Computed values

Formula & System & Theory & Remark & Etch product desorption energy [eV] \\
\hline
(10-14) CoCl2 with one additional CoCl2 unit & reaction Co(CH3CN)* + 2 Cl* → CoCl2(CH3CN)(g) at the added Co atom (originally bonded to 4 Cl), surface area of 1.49 nm² per cell & ωB97M-V//r2SCAN+rVV10 & not checked against measurements & 2.10 \\
(10-14)-oriented MnCl2 surface & reaction Mn(OH)2* → Mn vacancy + Mn(OH)2(g) at a top Mn atom (originally bonded to 5 Cl), surface area of 1.58 nm² per cell & rev-vdW-DF2//r2SCAN+rVV10 & not checked against measurements & 3.07 \\